First-principles data

When the strontium lanthanum selenide Sr₂La₂Se₅ [P3̄m1] is calculated with r2SCAN+rVV10, the bulk modulus K is 32 GPa.